Simulation summary

[DFT (PBEsol)] HfScLiCuSn4 (space group Pmm2): electronic density of states near the Fermi level (within about 0.2 eV) = 0.509 states/eV per atom
[MS2] SbTeSe₃ (space group P2₁/m), at 6 gigapascals: electronic density of states near the Fermi level (within about 0.2 eV) = 0.184 states/eV per atom
[r2SCAN meta-GGA] BaPd₂Ga (space group R-3m), (0001) biaxial strain, ε = -0.5%: electronic density of states near the Fermi level (within about 0.2 eV) = 0.455 states/eV per atom, average v_F = 5.391 10⁵ m/s, E_strained − E_unstrained = 0.654 meV per atom, average in-plane stress (tensile positive) = -0.687 GPa
[r²SCAN-L] FeCo₂PtN (space group P4/mmm), (001) biaxial strain, ε = +2%: electronic density of states near the Fermi level (within about 0.2 eV) = 0.669 states/eV per atom, DOS spin polarization near E_F = -65.69 %, max. atomic spin moment m_s = 2.713 μ_B
[PBEsol+SOC] Mn₂Rh₃As (space group P-3m1): electronic density of states near the Fermi level (within about 0.2 eV) = 0.688 states/eV per atom, max. atomic spin moment m_s = 3.692 μ_B, highest atom-resolved orbital moment m_L in absolute value = 0.023 μ_B
[r²SCAN+SOC] Ba₂UCuS₆ (space group Fm-3m): electronic density of states near the Fermi level (within about 0.2 eV) = 0.750 states/eV per atom
[DFT-LDA] 3R-TaSe₂, at 2 gigapascals: electronic density of states near the Fermi level (within about 0.2 eV) = 0.778 states/eV per atom, average v_F = 2.946 10⁵ m/s
[DFT (PBEsol)] TiMn₂Fe₅ (space group I4/mmm), at 2.5 gigapascals (remark: doubtful): electronic density of states near the Fermi level (within about 0.2 eV) = 1.084 states/eV per atom, DOS spin polarization near E_F = -15.13 %, max. atomic spin moment m_s = 1.336 μ_B, magneto-crystalline anisotropy energy per atom (positive values indicate an easy axis) = 0.078 meV per atom, K_MCA (> 0 for an easy axis) = 1.160 MJ/m³, orbital contribution to the magnetic moment of the most magnetic element = 0.041 μ_B
[DFT (PBEsol)] HfZrMoN2 (space group Cm): electronic density of states near the Fermi level (within about 0.2 eV) = 0.322 states/eV per atom
[HSE06 hybrid DFT] ZrIr2Co (space group P4/mmm): electronic density of states near the Fermi level (within about 0.2 eV) = 0.462 states/eV per atom, average v_F = 5.973 10⁵ m/s, G_H = 155.4 GPa, Young's modulus (Voigt–Reuss–Hill average) = 390.1 GPa, elastic modulus C11 = 427.4 GPa, elastic modulus C12 = 158.1 GPa
[DFT (PBEsol)] Sc₃CuO (space group Cmcm), at 6 gigapascals: electronic density of states near the Fermi level (within about 0.2 eV) = 0.843 states/eV per atom
[WC] GePb8C (space group R3m): electronic density of states near the Fermi level (within about 0.2 eV) = 0.342 states/eV per atom
[MGGAC] Cr₇Ir (space group P4/mmm), in the Co₇Ir lattice: electronic density of states near the Fermi level (within about 0.2 eV) = 1.124 states/eV per atom
[AM05] Sc₂C (space group P-3m1), at 4 gigapascals: electronic density of states near the Fermi level (within about 0.2 eV) = 0.871 states/eV per atom, average v_F = 2.054 10⁵ m/s
[vdW-DF2] HfSnS₂Se₂ (space group P2/m): electronic density of states near the Fermi level (within about 0.2 eV) = 0.271 states/eV per atom
[DFT (PBEsol)] ordered PtPdGe₀.₅Si₁.₅ (space group Pm): electronic density of states near the Fermi level (within about 0.2 eV) = 0.272 states/eV per atom
[r²SCAN+D4] BaMgIn₃ (space group I-4m2), at 3 gigapascals: electronic density of states near the Fermi level (within about 0.2 eV) = 0.292 states/eV per atom
[DFT-LDA] SnSe2 (space group R-3m): electronic density of states near the Fermi level (within about 0.2 eV) = 0.232 states/eV per atom, average v_F = 3.004 10⁵ m/s
[HSE06 hybrid DFT] rock-salt ScP (space group Fm-3m): electronic density of states near the Fermi level (within about 0.2 eV) = 0.077 states/eV per atom
[WC] LaGaAsBi (space group C222₁), in the LaGaSbBi lattice (remark: doubtful): electronic density of states near the Fermi level (within about 0.2 eV) = 0.099 states/eV per atom
[r2SCAN meta-GGA] MgZrZn (space group P4/nmm), shear strain of +3% between the [100] and [001] directions: electronic density of states near the Fermi level (within about 0.2 eV) = 0.522 states/eV per atom, E_strained − E_unstrained = 3.442 meV per atom, shear stress τ = 1.864 GPa
[DFT (PBEsol)] Zn₂Ge₃ (space group C2/m), in the Mg₂Ge₃ lattice: electronic density of states near the Fermi level (within about 0.2 eV) = 0.471 states/eV per atom
[rev-vdW-DF2] PbSiC2 (space group Pmm2), at 0.5 GPa: electronic density of states near the Fermi level (within about 0.2 eV) = 0.337 states/eV per atom
[SCAN] Sr₂RhNiSi₂ (space group P-4m2): electronic density of states near the Fermi level (within about 0.2 eV) = 0.628 states/eV per atom